{"compound": "Na2CdSiSe4", "space_group": "I-4", "system": "(1 0 0) slab, d_slab = 16.7 Å", "method": "rev-vdW-DF2", "CBM depth below vacuum [eV]": 3.94}
{"compound": "Co2ZrGe2", "space_group": "I4/mmm", "system": "(100) surface, 7.5 Å film", "method": "HSE06 hybrid DFT", "work function Φ [eV]": 4.35}
{"compound": "LiNbO3-type zinc metastannate", "system": "bromine replacing oxygen, 1-in-24 replacement", "method": "optB86b-vdW", "calculated largest gap near E_F [eV]": 0.975, "calculated E_LUMO − E_HOMO [eV]": 0.000, "expt.": "undoped ZnSnO3 (R3c): band gap 3.4 eV"}
{"compound": "Cu2ZnI4 (copper zinc iodide)", "space_group": "I-42m", "system": "(1 0 1) slab, d_slab = 15.9 Å", "method": "GGA-PBEsol", "CBM depth below vacuum [eV]": 3.25}
{"compound": "intermetallic Sr2Pt3AuGa4", "space_group": "C222", "system": "germanium replacing gallium (site 1 of 3), 1-in-12 replacement", "method": "HSE06 hybrid DFT", "near-Fermi-level density of states (DOS, window half-width ≈ 0.4 eV) [states/eV per atom]": 0.376}
{"compound": "Ga2MnWO8 (gallium manganese tungsten oxide)", "space_group": "Cmmm", "system": "mercury replacing gallium, 1-in-8 replacement", "method": "r2SCAN meta-GGA", "largest local magnetic moment (spin contribution) [Bohr magnetons]": 2.585}
{"compound": "La3NiIn3Ge2", "space_group": "P-62m", "method": "MACE-MPA-0 (machine-learned potential)", "atomic volume [A^3/atom]": 24.6}
{"compound": "intermetallic Zr2In9", "space_group": "P-3", "method": "DFT-LDA", "near-Fermi-level density of states (DOS, window half-width ≈ 0.4 eV) [states/eV per atom]": 0.450}
{"compound": "intermetallic Ca3LaAl8", "space_group": "R3m", "method": "vdW-DF-cx", "near-Fermi-level density of states (DOS, window half-width ≈ 0.4 eV) [states/eV per atom]": 0.532}
{"compound": "GaSeS", "space_group": "P1", "system": "As substituting for Se (3-fold site), 25% As", "method": "GGA-PBEsol", "cell length a [Å]": 3.650, "unit-cell edge length b [Å]": 6.101, "unit-cell parameter c [Å]": 7.338, "average distance from the dopant site to its 3 nearest neighbors [Å]": 2.431}
{"compound": "YNiSi", "space_group": "I41md", "system": "neutral Ni vacancy, 30-atom cell, from the pure elements", "method": "GGA-PBEsol", "E_form [eV]": 1.76}
{"compound": "intermetallic Cr2Fe", "space_group": "Fmmm", "method": "r2SCAN meta-GGA", "atomic volume [A^3/atom]": 11.3}